DFT results

vdW-DF2 run on Pb3Mn3P2TeO14 (space group P321, trigonal), neutral Te-on-Pb antisite defect (Te(Pb)), 46-site supercell (remark: not the ground state) finished: net spin moment of the cell = 30 μB, largest spin moment on one atom = 4.411 μB
r²SCAN-L run on Sr2Ti3O8 (space group C2/m, monoclinic), Ta replacing Ti (Ta(Ti)) (site 2 of 2), substitution level 1/6 finished: net spin moment of the cell = 1 μB, largest spin moment on one atom = 0.497 μB
rMS-RPBEl run on Ga2B3N5 (space group Cm, monoclinic), neutral missing Ga atom (V(Ga)) (site 2 of 2), 30-site supercell finished: net spin moment of the cell = 3 μB, largest spin moment on one atom = 0.491 μB
mTASK run on NaBC (space group P63/mmc), Sr substituting for Na, 12.5% Sr (remark: doubtful) finished: net spin moment of the cell = 0.948 μB
r²SCAN+D3(BJ)-ATM run on Ba3W2O9 (space group R-3c, rhombohedral), Cs replacing Ba (Cs(Ba)), substitution level 1/6 finished: net spin moment of the cell = 1 μB, largest spin moment on one atom = 0.666 μB
HLE17 run on Ac2MnO2Se2 (space group P-1, triclinic), neutral Se interstitial (Se(i)), 28-site supercell finished: net spin moment of the cell = 0.013 μB, largest spin moment on one atom = 4.523 μB
r2SCAN run on CsCrSe2 (space group R-3m), neutral Se vacancy, 52-atom cell finished: net spin moment of the cell = 41 μB, largest spin moment on one atom = 3.493 μB
optB86b-vdW+U run on AlVO4 (space group P2/c), neutral Li interstitial, 24-atom cell finished: net spin moment of the cell = 1 μB, largest spin moment on one atom = 0.966 μB
PBEsol run on SnPtO4 (space group I41md), N substituting for O (next to 1 Pt and 2 Sn), 1 in 16 (remark: doubtful: the cell isn't fully relaxed) finished: net spin moment of the cell = 1 μB, largest spin moment on one atom = 0.502 μB
LDA run on Ge2STe (space group Pmc21), Al substituting for Ge (next to 1 S), 1 in 16 (remark: doubtful) finished: net spin moment of the cell = 0.000 μB, largest spin moment on one atom = 0.000 μB
r²SCAN-L run on CuRhF6 (space group R-3, rhombohedral), neutral interstitial H (H(i)), 32-site supercell finished: net spin moment of the cell = 7 μB, largest spin moment on one atom = 0.878 μB
PBEsol run on fergusonite lutetium orthotantalate (space group C2/c, monoclinic), Cd replacing Ta (Cd(Ta)), 25% Cd doping finished: net spin moment of the cell = 3 μB, largest spin moment on one atom = 0.580 μB
MS0 run on Ba2ScZrO6 (space group Fm-3m, cubic), Ti replacing Zr (Ti(Zr)), substitution level 1/4 finished: net spin moment of the cell = 0.000 μB, largest spin moment on one atom = 0.000 μB
MS1 run on Rb2AsP2 (space group Fmmm, orthorhombic), Pb replacing As (Pb(As)), substitution level 1/6 (remark: doubtful: the moment doesn't fit the electron count, so bands are partly filled on this k-mesh) finished: net spin moment of the cell = 0.709 μB, largest spin moment on one atom = 0.120 μB
PBEsol run on TlZnCl3 (space group C2/m, monoclinic), neutral missing Zn atom (V(Zn)), 30-site supercell finished: net spin moment of the cell = 2 μB, largest spin moment on one atom = 0.244 μB
r2SCAN run on Ba8AgAs5 (space group I-4, tetragonal), Ge replacing As (Ge(As)) (site 1 of 2), 20% Ge doping finished: net spin moment of the cell = 1 μB
TASK run on Zr3GeO8 (space group Fmm2, orthorhombic), P replacing O (P(O)) (3-fold site), substitution level 1/16 finished: net spin moment of the cell = 0.997 μB, largest spin moment on one atom = 0.364 μB
LC-ωPBE run on K3BAs2 (space group C2/c), Te substituting for As, 1 in 8 finished: net spin moment of the cell = 1 μB, largest spin moment on one atom = 0.239 μB
LAK run on CdSnO2 (space group P1, triclinic), neutral missing Sn atom (V(Sn)) (site 1 of 3), 24-site supercell finished: net spin moment of the cell = 0.002 μB, largest spin moment on one atom = 0.000 μB
PBEsol+U run on CaMnF6 (space group Fm-3m, cubic), Ga replacing Mn (Ga(Mn)), substitution level 1/4 finished: net spin moment of the cell = 10 μB, largest spin moment on one atom = 2.926 μB
PBEsol run on Cs2Se2O5 (space group P1), neutral Cs vacancy (7-fold site), 27-atom cell finished: net spin moment of the cell = 1 μB, largest spin moment on one atom = 0.123 μB
TASK run on HfZr3S3Se5 (space group Cm, monoclinic), Bi replacing Zr (Bi(Zr)) (next to 2 S and 4 Se), substitution level 1/6 (remark: doubtful) finished: net spin moment of the cell = 0.123 μB, largest spin moment on one atom = 0.016 μB
r2SCAN run on Mg3Ga2Si3N8 (space group P-4, tetragonal), neutral missing Ga atom (V(Ga)) (site 1 of 2), 32-site supercell finished: net spin moment of the cell = 3 μB, largest spin moment on one atom = 0.495 μB
TASK run on LaSF (lanthanum sulfofluoride) (space group Pnma, orthorhombic), O replacing F (O(F)), substitution level 1/8 finished: net spin moment of the cell = 0.996 μB, largest spin moment on one atom = 0.361 μB
SOGGA run on w-aluminium nitride, Au replacing Al (Au(Al)), substitution level 1/36 finished: net spin moment of the cell = 2 μB, largest spin moment on one atom = 0.547 μB
TM run on CaZnAsH (space group R-3m), neutral Ca interstitial, 56-atom cell (remark: doubtful) finished: net spin moment of the cell = 0.015 μB
PBEsol run on calcium metagermanate wollastonite (space group P-1, triclinic), Mn replacing Ge (Mn(Ge)) (site 2 of 3), substitution level 1/6 finished: net spin moment of the cell = 3 μB, largest spin moment on one atom = 2.235 μB
HSE06 run on Ta4V2C3 (space group P3m1, trigonal), Mn replacing Ta (Mn(Ta)) (site 3 of 4), substitution level 1/16 (remark: doubtful) finished: net spin moment of the cell = 3.252 μB
PBEsol run on BaV3O8 (space group P21/m, monoclinic), Ga replacing vanadium (Ga(V)) (site 3 of 3), substitution level 1/12 finished: net spin moment of the cell = 2 μB, largest spin moment on one atom = 0.443 μB
PBEsol run on alpha-quartz germanium(IV) oxide, W replacing Ge (W(Ge)), substitution level 1/9 (remark: doubtful: the moment doesn't fit the electron count, so bands are partly filled on this k-mesh) finished: net spin moment of the cell = 1.29 μB, largest spin moment on one atom = 0.493 μB
r²SCAN+rVV10 run on CuCd2GaS4 (space group Cm, monoclinic), Sn replacing Ga (Sn(Ga)), substitution level 1/4 (remark: doubtful: the moment doesn't fit the electron count, so bands are partly filled on this k-mesh) finished: net spin moment of the cell = 0.549 μB, largest spin moment on one atom = 0.094 μB
r2SCAN run on Al4PAs3 (space group Pm, monoclinic), neutral Al-on-P antisite defect (Al(P)), 32-site supercell finished: net spin moment of the cell = 1.996 μB, largest spin moment on one atom = 0.168 μB